| crystal | case | theory | ⟨d⟩ of the stretching bonds [angstrom] |
|---|---|---|---|
| OH-terminated α-cristobalite SiO2(101) with 4.9 single Si-OH groups per nm² | band of the O-H stretch of hydrogen-bonded OH bonded to Ta (one mode per cell) at the reacting site before the step Ta-O-H* + HfCl4 → Ta-O-HfCl3* + HCl (earlier: TaCl5 binds at O-H and loses Cl as HCl, then H2O replaces the grafted group's Cl with OH, releasing HCl (four times)), slab model with a cell area of 1.6 nm² | PBEsol | 0.997 |